Simulation summary

With PBEsol+D3, we obtain for BaSrMgS2I2 [I4mm] a hole mass (harmonic mean over directions) of 0.780 m_e, a shear modulus (Hill average) of 22.22 GPa, a Young's modulus (Hill average) of 57.06 GPa, a highest zone-centre vibration of the computed cell of 414.4 cm⁻¹, a Poisson's ratio (Hill average) of 0.284 and a longitudinal speed of sound in a polycrystal of 3.983 km/s.

With vdW-DF2, we obtain for ordered AlAs$_{0.4}$Sb$_{0.6}$ [Cm] a hole mass (harmonic mean over directions) of 0.196 m_e.

Calculations on YZnPS [R$\bar{3}$m] with OFR2 yield a hole mass (harmonic mean over directions) of 0.324 m_e.

With LDA, we obtain for As$_4$O$_2$SeS$_3$ [Cm] a hole mass (harmonic mean over directions) of 0.932 m_e.

With r²SCAN, we obtain for ordered GaP$_{0.2}$Sb$_{0.8}$ [Imm2] a hole mass (harmonic mean over directions) of 0.070 m_e.

Calculations on ordered Sc$_{0.2}$In$_{0.4}$Ga$_{0.4}$N [Cm] with MS1 (remark: doubtful) yield a hole mass (harmonic mean over directions) of 0.480 m_e.

With mBEEF, we obtain for ordered Sr$_{0.5}$Ca$_{0.5}$Se$_{1.5}$S$_{0.5}$ [Aem2] a hole mass (harmonic mean over directions) of 0.503 m_e and an energy of mixing from SrCaSe4 and SrCaS4 in the P4/nbm structure of 11.09 meV/atom.

With GGA-PBEsol, we obtain for Sr$_2$CaBN$_3$ [P4/mmm] (remark: doubtful) a hole mass (harmonic mean over directions) of 0.623 m_e.

With r²SCAN, we obtain for HgMg₂SeSTe [Cm] a hole mass (harmonic mean over directions) of 0.250 m_e and an energy of mixing from HgMg2Se2Te and HgMg2S2Te in the P3m1 structure of -1.515 meV/atom.

Calculations on Sn2LaBi3Pb2O12 [R3] with GGA-PBEsol yield a hole mass (harmonic mean over directions) of 1.893 m_e.

With GGA-PBEsol, we obtain for MgGa$_2$Se$_2$Te$_2$ [P1] a hole mass (harmonic mean over directions) of 0.578 m_e, a shear modulus (Hill average) of 16.65 GPa, a Young's modulus (Hill average) of 42.40 GPa, a Poisson's ratio (Hill average) of 0.273, a longitudinal speed of sound in a polycrystal of 3.316 km/s and a transverse speed of sound in a polycrystal of 1.852 km/s.

With GGA-PBEsol, we obtain for BaLaCuS$_3$ [P2$_1$/m] (remark: doubtful) a hole mass (harmonic mean over directions) of 1.472 m_e.